Calculated properties

hybrid DFT (HSE06) run on tetragonal Nb6NiCu [I4/mmm], neutral Nb vacancy (next to 2 Cu, 10 Nb and 2 Ni), 32-site supercell, all Δμ = 0 relative to the elemental phases (remark: doubtful: it includes the strain energy of another functional's geometry) finished: formation energy = 2.66 eV
hybrid DFT (HSE06) run on Y4Ag [I4/m], neutral Ag vacancy, 25-atom cell, Ag-rich (remark: doubtful: it includes the strain energy of another functional's geometry) finished: formation energy = 1.41 eV
DFT-PBEsol run on Co2Ge [P4/nmm], neutral Co-on-Ge antisite, 24-atom cell, Co-rich finished: formation energy = 1.16 eV
hybrid DFT (HSE06) run on rhombohedral GeSi13 [R3], neutral interstitial Si, 28-atom supercell, Si-rich conditions (remark: doubtful: it includes the strain energy of another functional's geometry) finished: formation energy = 4.27 eV